r²SCAN+rVV10 run on Au2SnTe2 (R-3m, no. 166) finished: density of states at the Fermi level with spin-orbit coupling = 0.03 per eV per atom
r2SCAN run on Ba2Pt2In3Sn (Cm) finished: average volume of barium atoms by Bader partitioning = 28.3 Å³, average volume of platinum atoms by Bader partitioning = 27.6 Å³, average volume of indium atoms by Bader partitioning = 26.3 Å³, average volume of tin atoms by Bader partitioning = 27.8 Å³
r²SCAN+rVV10 run on In7AlSb8 (F-43m, no. 216) finished: bulk-to-shear modulus ratio = 2.02, vl = 3.77 km/s, transverse elastic wave velocity vt = 2.06 km/s, average sound velocity = 2.30 km/s, Debye temp. = 211 K, minimal lattice thermal conductivity (k_min) = 0.42 W/mK
r²SCAN+SOC run on Sr3CoInO6 (R-3c) finished: VB spin splitting = 0.00 meV, spin-splitting parameter α of the valence band = 0.00 eV Å, spin-splitting energy ΔE (CB) = 0.00 meV, CB spin-splitting coefficient α = 0.00 eV Å
r2SCAN run on Hf6BAs2 (P-62m) finished: electron occupation of the 4p subshell per arsenic atom = 3.7, occupied As 4p band center relative to the Fermi level = -4.47 eV
r²SCAN+rVV10 run on BaZnGeSe4 (Ama2, no. 40) finished: average volume of barium atoms by Bader partitioning = 27.7 Å³, average volume of zinc atoms by Bader partitioning = 14.3 Å³, average volume of germanium atoms by Bader partitioning = 15.0 Å³, average volume of selenium atoms by Bader partitioning = 34.8 Å³
r2SCAN run on CuB2S4O16 (P-1, no. 2) finished: Cu magnetic moment = 0.75 Bohr magnetons
r2SCAN run on Na3U2TiS6 (C2/m) finished: ħω_p = 1.44 eV, rms electron group velocity at EF = 2.66 ×10⁵ m/s, ρ·λ = 64.9 ×10⁻¹⁶ Ω m², lowest Drude plasma frequency = 0.35 eV, ωp,max = 1.77 eV, product of resistivity and electron mean free path along the most favourable axis = 43.5 ×10⁻¹⁶ Ω m²
r2SCAN run on ScFe2RuC (P4/mmm, no. 123) finished: PDOS(EF) of scandium 3d orbitals per eV per atom of Sc = 0.24, PDOS(EF) of iron 3d orbitals per eV per atom of Fe = 0.40, PDOS(EF) of ruthenium 4d orbitals per eV per atom of Ru = 0.38, PDOS(EF) of carbon 2p orbitals per eV per atom of C = 0.048
r²SCAN+rVV10 run on Ba2AuBi3 (Pmm2, no. 25) finished: maximum ρλ over the transport axes = 55.9 ×10⁻¹⁶ Ω m²
r²SCAN+rVV10 run on Tl3BiI4Br2 (C2, no. 5) finished: electron occupation of the 6s subshell per thallium atom = 2.0, occupied Tl 6s band center relative to the valence band maximum = -4.05 eV, electron occupation of the 6p subshell per thallium atom = 0.9, electron occupation of the 6s subshell per bismuth atom = 2.0, occupied Bi 6s band center relative to the valence band maximum = -10.37 eV, electron occupation of the 6p subshell per bismuth atom = 2.2
r2SCAN run on Fe5Co4 (I4/mmm, no. 139) finished: NN Fe–Co separation = 2.44 Å
r²SCAN+rVV10 run on Tl4Pu3TiS8 (R-3m, no. 166) finished: NN Ti–S separation = 2.57 Å, NN Pu–S separation = 2.76 Å, NN Tl–S separation = 3.16 Å
r2SCAN run on Mg5Ga4Al4 (I4/m, no. 87) finished: interband contribution to ε2 at 0.5 eV = 90, interband contribution to ε2 at 0.75 eV = 65, interband contribution to ε2 at 1 eV = 58, interband contribution to ε2 at 1.25 eV = 51, interband contribution to ε2 at 1.5 eV = 47, interband contribution to ε2 at 2 eV = 38
r2SCAN run on stannite Cu2MnSnSe4 finished: ab-plane effective electron mass = 0.11 m0, electron m* (∥ c) = 0.095 m0
r²SCAN+U+rVV10 run on serpentine Co3Si2O5(OH)4 (P31m, no. 157) finished: calculated VBM–CBM gap = 3.11 eV
r²SCAN+rVV10 shifted to the HSE06 gap run on PaOSI (R3m) finished: refractive index in the long-wavelength limit = 2.82, optical permittivity ε_opt = 7.95, index of refraction at 589 nm = 3.26, birefringence Δn at long wavelengths = 0.205, birefringence at a wavelength of 589 nm = 0.188, photon energy at which the direct absorption coefficient reaches 1 μm⁻¹ = 1.84 eV
HSE06 run on Fe2NiSi (I4/mmm, no. 139) finished: calculated VBM–CBM gap = 0.00 eV
r²SCAN+rVV10 shifted to the HSE06 gap run on KHgInCl6 (P-31c) finished: refractive index in the long-wavelength limit = 1.77, optical permittivity ε_opt = 3.13, index of refraction at 589 nm = 1.81, birefringence Δn at long wavelengths = 0.024, birefringence at a wavelength of 589 nm = 0.027, Abbe number Vd = 30
r2SCAN run on Mg2Ni5GaB2 (P4/mbm, no. 127) finished: maximum ρλ over the transport axes = 16.7 ×10⁻¹⁶ Ω m²
r2SCAN run on SnGe2O6 (C2/c, no. 15) finished: energy above the ground-state hull = 78 meV atom⁻¹, crystal binding energy relative to isolated atoms = 4.88 eV atom⁻¹, crystal density = 5.00 g/cm3, spin-orbit-corrected formation energy per atom = -1.754 eV atom⁻¹
r2SCAN run on Na3Mg2TcO6 (C2/m, no. 12) finished: average volume per atom = 10.7 Å3/atom
r²SCAN+U run on NaMnCrF6 (P321, no. 150) finished: average on-site plus induced spin moment μs per Mn = 5 Bohr magnetons
r2SCAN run on Pd3Bi (P6_3/mmc, no. 194) finished: CIE 1976 lightness = 82, a* (CIELAB colour) = 2, colour coordinate b* = 2, chroma (C*ab) = 3